## Sr2Pt3 [R-3m]
DFT (r2SCAN) results
E_form: -0.78 eV per atom

## BiAgTe2 [R-3m]
r²SCANh results
calculated VBM–CBM gap: 0.47 eV
experiment: BiAgTe2 (rocksalt (B1), Fm-3m): band gap 0.3 eV

## CuC6N5H4 [P-1]
r²SCAN+rVV10 results
E_form: 0.12 eV per atom

## NiAs-type IrSb(10-10) slab
RPBE results
RPBE E_ad(OH): 0.53 eV
RPBE E_ad(OOH): 3.92 eV
OH adsorption energy minus OOH adsorption energy using the RPBE functional: -3.391 eV

## AuCu15P16N32 [I-4]
DFT (r2SCAN) results
calculated VBM–CBM gap: 2.12 eV

## PrCs2F5 [Pnma]
r²SCAN+rVV10 results
cell volume per atom: 20.9 Å3/atom

## Zr2CSe MAX phase
DFT (r2SCAN) results
E_surf for the lowest-energy termination of the most easily formed face: 1.45 J/m2
work function of the most stable termination of the lowest-energy surface: 5.02 eV

## FeBa2O4 [P21/c]
DFT (r2SCAN) results
G: 30 GPa
Young's modulus: 79 GPa